Formula; Method; Remark; Result
amorphous 29.5In2O3·22Ga2O3·28.8ZnO·19.7SnO2; r²SCAN+rVV10; a learned potential made the glass; "dens. 6.262 g/cm^3; Young's modulus E 108 GPa; avg. CN of cations 5.16; average bond length d_avg 2.050 Å; energy of formation ΔEf -1.82 eV atom⁻¹"
amorphous La0.71Al0.2Si0.09O1.367N0.119; r²SCAN with HSE06's shift; a learned potential made the glass; "calculated optical band gap Eg from the Tauc plot 4.21 eV; refractive index at a wavelength of 633 nm 2.022"
amorphous Ge40Sb17Se43; DFT-HSE06; a learned potential made the glass; calculated gap without tail states 1.51 eV
amorphous C47Si46H7 at 2.672 g/cm³; r²SCAN+rVV10; a learned potential made the glass; "Young's modulus E 254 GPa; average bond length d_avg 1.921 Å; energy of formation ΔEf 0.160 eV atom⁻¹; P -7.2 GPa"
amorphous Fe69Co7P24; DFT-r2SCAN; a learned potential made the glass; "dens. 7.102 g/cm^3; average number of nearest neighbors per atom 12.1; average bond length d_avg 2.551 Å; energy of formation ΔEf -0.142 eV atom⁻¹"
amorphous 45.9Al2O3·19.3Ta2O5·18.3La2O3·16.5SiO2; a learned potential; -; "dens. 4.949 g/cm^3; total atom concentration 74.70 atoms/nm³; cation coordination number (average) 5.243"
amorphous Al26Hf25Zr25Ti24 oxide; r²SCAN+rVV10; a learned potential made the glass; "dens. 5.729 g/cm^3; Young's modulus E 136 GPa; avg. CN of cations 5.75; average bond length d_avg 2.014 Å; energy of formation ΔEf -3.47 eV atom⁻¹"
amorphous As24Sb38Se33S5; r²SCAN with HSE06's shift; a learned potential made the glass; refractive index at a wavelength of 1550 nm 3.837
amorphous Ge12Sb26Se25S37; DFT-r2SCAN; a learned potential made the glass; dielectric constant κ (static) 14.3
amorphous (Ta2O5)0.89(La2O3)0.11; r²SCAN+rVV10; a learned potential made the glass; "dens. 7.321 g/cm^3; Young's modulus E 86.2 GPa; avg. CN of cations 5.91; average bond length d_avg 2.040 Å; energy of formation ΔEf -3.10 eV atom⁻¹"
amorphous 33.8Ta2O5·49.6HfO2·16.5Al2O3; r²SCAN+rVV10; a learned potential made the glass; "dens. 7.434 g/cm^3; Young's modulus E 102 GPa; avg. CN of cations 5.60; average bond length d_avg 1.985 Å; energy of formation ΔEf -3.26 eV atom⁻¹"
amorphous 26.6In2O3·38SiO2·17.7MgO·17.7ZnO; r²SCAN+rVV10; a learned potential made the glass; "dens. 4.882 g/cm^3; Young's modulus E 96.9 GPa; avg. CN of cations 4.83; average bond length d_avg 1.984 Å; energy of formation ΔEf -2.31 eV atom⁻¹"
amorphous La53Nb33Si14 oxide; r²SCAN with HSE06's shift; a learned potential made the glass; "calculated optical band gap Eg from the Tauc plot 4.68 eV; refractive index at a wavelength of 633 nm 2.042"
amorphous Si79B21 oxynitride with 11% N; DFT-r2SCAN; a learned potential made the glass; dielectric constant κ (static) 4.01
amorphous 75.8SiO2·24.2Al2O3; r²SCAN with HSE06's shift; a learned potential made the glass; "calculated optical band gap Eg from the Tauc plot 6.43 eV; refractive index at a wavelength of 633 nm 1.515"
amorphous 78.9SiO2·8.1Al2O3·13SrO; DFT-r2SCAN; a learned potential made the glass; dielectric constant κ (static) 5.98
amorphous Ge18As27Sb10Te36.9Se8.1; a learned potential; -; "dens. 5.195 g/cm^3; total atom concentration 31.61 atoms/nm³; average number of nearest neighbors per atom 2.854"
amorphous 60.1TiO2·26.6Ta2O5·13.3La2O3; DFT-r2SCAN; a learned potential made the glass; dielectric constant κ (static) 24.5
amorphous 60La2O3·40SiO2; r²SCAN with HSE06's shift; a learned potential made the glass; "calculated optical band gap Eg from the Tauc plot 5.30 eV; refractive index at a wavelength of 633 nm 1.962"
amorphous 25Al2O3·41.2MgO·33.8HfO2; r²SCAN with HSE06's shift; a learned potential made the glass; "calculated optical band gap Eg from the Tauc plot 5.80 eV; refractive index at a wavelength of 633 nm 1.818"
amorphous Si53Al35P12 oxide; r²SCAN+rVV10; a learned potential made the glass; "dens. 2.498 g/cm^3; Young's modulus E 80.1 GPa; avg. CN of cations 4.08; average bond length d_avg 1.665 Å; energy of formation ΔEf -2.94 eV atom⁻¹"
amorphous Ta29Zr25Hf23Si23 oxide; r²SCAN with HSE06's shift; a learned potential made the glass; "calculated optical band gap Eg from the Tauc plot 4.94 eV; refractive index at a wavelength of 633 nm 1.969"
amorphous Si0.74B0.26O0.526N0.896; r²SCAN with HSE06's shift; a learned potential made the glass; "calculated optical band gap Eg from the Tauc plot 4.76 eV; refractive index at a wavelength of 633 nm 1.825"
amorphous Ge18Se82; r²SCAN+rVV10; a learned potential made the glass; "dens. 4.201 g/cm^3; Young's modulus E 13.5 GPa; average number of nearest neighbors per atom 2.36; average bond length d_avg 2.373 Å; energy of formation ΔEf -0.0747 eV atom⁻¹"